Computed values

HfZrTi2Si2 (Cm, No. 8) was studied in HSE03, where its V/N equals 17 A^3/atom.

RuNO2F6 (Cmmm, No. 65) (P = 6 GPa) was studied in optPBE-vdW, where its V/N equals 11 A^3/atom.

MgCdZnTeSe2 (C2, No. 5) was studied in PET-MAD-S 1.6 (machine-learned potential), where its V/N equals 28 A^3/atom.

Rh3Al2In (P4/mmm, No. 123) was studied in r2SCAN+D3(BJ), where its V/N equals 14 A^3/atom.

Within rVV10, HfZrTi2S8 (P3m1) is found to have a V/N of 21 A^3/atom.

W8Al3B (P422, No. 89) was studied in DFT-PBEsol, where its V/N equals 14 A^3/atom.

Within SevenNet-l3i5+D3(BJ) (machine-learned potential), RhSbSe (P213) is found to have a V/N of 20 A^3/atom.

Within PET-OMat-S (machine-learned potential), NaLiZnPbSe4 (Pc, No. 7) is found to have a V/N of 29 A^3/atom.